Calculated properties

We ran PW6B95-D3(BJ)//ωB97X-D3(BJ) on the gas-phase abstraction reaction of Ti(CH3)Cl3 with CH3 to give Ti(CH3)Cl2 and CH3Cl (remark: the same calculation in ωB97M-V missed its lab check on transition metals' reaction enthalpies) and found that its enthalpy change of the reaction at 298 K is 45.1 kJ mol⁻¹.